Simulation summary

When SbP3N4 [Cm] is calculated with PET-OMat-S (machine-learned potential), the enthalpy of formation is 0.11 eV per atom.
When TaHf2NbSi4 [Pmmm] is calculated with r2SCAN+rVV10 (remark: doubtful: it includes the strain energy of another functional's geometry), the enthalpy of formation is -0.37 eV per atom.